DFT results

| compound | case | functional | remark | log10 of the net rate per site in s⁻¹, ignoring competing reactions (150 °C) | log10 of the net rate per site in s⁻¹, ignoring competing reactions (250 °C) | log10 of the net rate per site in s⁻¹, ignoring competing reactions (350 °C) | log10 of the net rate per site in s⁻¹, ignoring competing reactions (450 °C) |
|---|---|---|---|---|---|---|---|
| methylated amorphous SiO2 (a model of SiOCH), with 2.8 Si-CH3 and 1.4 OH per nm², carrying the product of O-H* + Mo(NtBu)2(NMe2)2 → O-Mo(NtBu)2(NMe2)* + HNMe2 | reaction Mo(NtBu)2(NMe2)* + H2 → MoH(NtBu)(NHtBu)(NMe2)*, 1.45 nm² cell, gas at 10 Pa | transition-state theory on optB88-vdW//r2SCAN+rVV10 | not checked against measurements; one patch of a glass that a learned potential made; the product can fall back, so it assumes a further step that takes 1 s; the reference surface relaxed to a lower form; the slab may have a lower form; with estimated vibrations | -15.6 | -12.5 | -12.2 | -12.1 |